First-principles data

* Ni(CH2CHCH2)Cp adsorbed on Si-terminated NiSi2(111) precovered with 2.6 N(CH3)2 per nm², 1.15 nm² surface supercell: rev-vdW-DF2 (remark: this method missed its lab check on clean surfaces) formation energy (against Ni(CH2CHCH2)Cp(g)) -1.27 eV, change in adsorption energy from the clean surface (positive if weaker) 0.45 eV
* single hydrogen atom at an oxygen vacancy site in a-SnO2, mean over 7 sites with 3 Sn around the site, Fermi level at the conduction band minimum, against ½O2 and ½H2: DFT-HSE06 (remark: a learned potential made the glass; not checked against measurements) formation energy (charge +1) 2.69 eV
* Al(CH3)3Cl adsorbate on Ni(111): rev-vdW-DF2 (remark: this method missed its lab check; a bond is so stretched that an adsorbate may be little more than its pieces) formation energy (against Al(s), CH4(g), HCl(g) and H2(g)) -0.78 eV
* Al(CH3) on Al(CH3)-precovered (5.3 nm⁻²) Al/Ni-terminated NiAl(110), 0.94 nm² surface supercell: r2SCAN+rVV10//rev-vdW-DF2 (remark: the same calculation in rev-vdW-DF2 missed its lab check on clean surfaces) formation energy (against Al(s), CH4(g) and H2(g)) -0.41 eV, change in adsorption energy from the clean surface (positive if weaker) -0.02 eV
* cyclo[C(O)CCH2CH2CHCCH2CH2]* on Pt(111): rev-vdW-DF2 (remark: this method missed its lab check) formation energy (against H2O(g), CH4(g) and H2(g)) 7.66 eV
* HCOO adsorbed on the Ru(0001) surface precovered with 4.9 × 10^14 C2H5/cm², 1.02 nm² surface supercell: optB88-vdW//rev-vdW-DF2 (remark: the same calculation in rev-vdW-DF2 missed its lab check on clean surfaces; the layer has a lower arrangement that the search missed; the search may have missed a lower arrangement of the layer) formation energy (against H2O(g), CH4(g) and H2(g)) 0.33 eV, change in adsorption energy from the clean surface (positive if weaker) -0.20 eV
* As vacancy near the interface of pseudomorphic In0.5Al0.5As on In0.5Ga0.5As(001), 0.7 Å into the In0.5Ga0.5As from interface 1, at a site bonded to 1 Al + 1 Ga + 2 In, Fermi level at the VBM of In0.5Ga0.5As, against grey As: HISS (remark: one site in one model; the defect moves or rebonds away from this site; not converged with the cell's size; not checked against measurements) formation energy (charge -3) 7.24 eV
* a-Ga2O3 with interstitial Cl, mean over 4 sites with 2 Ga around the defect's anion, Fermi level at the conduction band minimum, against ½Cl2: DFT-HSE06 (remark: a learned potential made the glass; not checked against measurements) formation energy (charge -1) -1.25 eV
* Rh(cod)Cp adsorbed on Rh(100), cod: 1,5-cyclooctadiene: RPBE//rev-vdW-DF2 (remark: the same calculation in rev-vdW-DF2 missed its lab check) formation energy (against Rh(cod)Cp(g)) -0.28 eV, formation energy (against Rh(s), CH4(g) and H2(g)) 15.56 eV
* Ga-site Hf near the a-Al2O3/a-InGa3Zn2O8 interface, 0.2 Å into the amorphous InGa3Zn2O8 from interface 1, at a site bonded to 4 O, Fermi level at the VBM of amorphous InGa3Zn2O8, against hcp Hf and α-Ga: HISS (remark: one site in one model; a hybrid's energy for a metal is a doubtful reference; not checked against measurements) formation energy (charge +1) -7.81 eV
* cyclo[CCCHCH(O)CHCH]* on Ir(100): optB88-vdW//rev-vdW-DF2 (remark: the same calculation in rev-vdW-DF2 missed its lab check) formation energy (against H2O(g), CH4(g) and H2(g)) 6.04 eV
* O vacancy near the monoclinic-ZrO2(001)/amorphous-SiO2 interface, 1.8 Å into the monoclinic ZrO2 from interface 2, at a site bonded to 3 Zr, Fermi level at the VBM of monoclinic ZrO2, against O2 molecules: DFT-r2SCAN (remark: one site in one model; not converged with the cell's size; not checked against measurements) formation energy (charge +2) -0.28 eV
* CH3CHCH on Si-precovered (16.1 nm⁻²), Si-terminated CoSi2(111), 1.12 nm² surface supercell: RPBE//rev-vdW-DF2 (remark: the same calculation in rev-vdW-DF2 missed its lab check on clean surfaces) formation energy (against CH4(g) and H2(g)) 2.99 eV, change in adsorption energy from the clean surface (positive if weaker) -0.22 eV
* adsorbed SiH2Cl on the Ni-terminated δ-phase Ni2Si(100) slab (lattice parameters b < a < c) with a preadsorbed CH2CHCH2 coverage of 2.9 nm⁻², 1.05 nm² surface supercell: optB88-vdW//rev-vdW-DF2 (remark: the same calculation in rev-vdW-DF2 missed its lab check on clean surfaces; the layer rearranges into a higher form than its reference, and a lower one may exist) formation energy (against SiH4(g), HCl(g) and H2(g)) -1.99 eV, change in adsorption energy from the clean surface (positive if weaker) 0.52 eV
* SiH2CH3 adsorbed on Si-terminated IrSi(011) (axes b < a < c) precovered with 2.5 CH2CHCH2 per nm², 1.57 nm² surface supercell: optB88-vdW//rev-vdW-DF2 (remark: the same calculation in rev-vdW-DF2 missed its lab check on clean surfaces) formation energy (against CH4(g), SiH4(g) and H2(g)) -1.33 eV, change in adsorption energy from the clean surface (positive if weaker) -0.13 eV
* interstitial C near the a-SiO2/a-InGaZnO4 interface, 1.4 Å into the amorphous InGaZnO4 from interface 2, bonded to 1 Ga + 2 O at charge +2, bonded to 2 O + 1 Zn at charge 0, Fermi level at the VBM of amorphous InGaZnO4, against graphite: DFT-r2SCAN (remark: one site in one model; includes a wider rearrangement of the stack; the defect moves or rebonds away from this site; not converged with the cell's size; not checked against measurements) formation energy (charge 0) 1.91 eV
* SiHCl2 adsorbed on Ru/Si-terminated CsCl-type RuSi(110) precovered with 14.4 Si per nm², 0.97 nm² surface supercell: RPBE//rev-vdW-DF2 (remark: the same calculation in rev-vdW-DF2 missed its lab check on clean surfaces) formation energy (against HCl(g), SiH4(g) and H2(g)) -1.44 eV, change in adsorption energy from the clean surface (positive if weaker) 0.72 eV
* an O vacancy near the interface of orthorhombic HfO2(100) on amorphous SiO2, 1.8 Å into the orthorhombic HfO2 from interface 1, at a site bonded to 3 Hf, Fermi level at the VBM of orthorhombic HfO2, against O2 molecules: HISS (remark: one site in one model; the defect moves or rebonds away from this site; not checked against measurements) formation energy (charge +2) -4.53 eV
* interstitial O near the interface of amorphous Al2O3 on amorphous InGaZn4O7, 1.4 Å into the amorphous Al2O3 from interface 2, bonded to 2 Al + 1 In at charge +1, bonded to 2 Al + 1 In at charge -2, Fermi level at the VBM of amorphous InGaZn4O7, against O2 molecules: HISS (remark: one site in one model; the defect moves or rebonds away from this site; not checked against measurements) formation energy (charge -2) 5.12 eV
* RuH2(PF3)2 adsorbed on Al/Ru-terminated RuAl(110): rev-vdW-DF2 (remark: this method missed its lab check; a bond is so stretched that an adsorbate may be little more than its pieces; a ligand is bound by another atom than usual) formation energy (against Ru(s), HF(g), PH3(g) and H2(g)) -5.54 eV
* interstitial O near the a-Al2O3/a-SiO2 interface, 0.5 Å into the amorphous Al2O3 from interface 2, bonded to 1 O + 1 Si at charge +1, bonded to 1 Al + 1 Si at charge -2, Fermi level at the VBM of amorphous Al2O3, against O2 molecules: HISS (remark: one site in one model; the defect moves or rebonds away from this site; not checked against measurements) formation energy (charge -1) 3.87 eV, formation energy (charge -2) 6.54 eV
* F on O's site in amorphous Ga-Zn oxide (Ga:Zn = 1:1), at an O site originally bonded to Ga at 1.86 Å, Ga at 1.87 Å, Zn at 1.93 Å, Fermi level at the conduction band minimum, against ½F2 and ½O2: DFT-HSE06 (remark: a learned potential made the glass; not checked against measurements; one site in one model) formation energy (charge +1) -0.54 eV
* Ge on Si's site near the interface of HfO2/SiO2 on Si(001), 2.5 Å into the amorphous SiO2 from interface 2, the first interface of SiO2 with HfO2, at a site bonded to 4 O, Fermi level at the VBM of Si, against Ge and Si: HISS (remark: one site in one model; not checked against measurements) formation energy (charge 0) 3.97 eV
* interstitial Cl in amorphous In-Ga-Zn oxide (In:Ga:Zn = 5:1:6), at a site where it rests at charge -1 as a chloride ion, with Cl bonded to Zn at 2.42 Å, Ga at 2.63 Å, Zn at 2.79 Å, In at 2.84 Å, Fermi level at the conduction band minimum, against ½Cl2: HISS (remark: a learned potential made the glass; not checked against measurements; one site in one model) formation energy (charge -1) -1.33 eV